{"compound": "SnHPO3 (tin(II) phosphite)", "space_group": "R3", "method": "r2SCAN+rVV10", "formation energy [eV/atom]": -1.61}
{"compound": "spinel cadmium aluminum selenide", "method": "r2SCAN+rVV10", "density-of-states mass of the electrons [mₑ]": 0.13, "electron mass in the lightest direction [mₑ]": 0.14, "electron mass in the heaviest direction [mₑ]": 0.14, "electrons' distance to the next band at their edge [eV]": 0.14, "density-of-states mass of the holes [mₑ]": 5.07, "hole mass in the lightest direction [mₑ]": 0.62}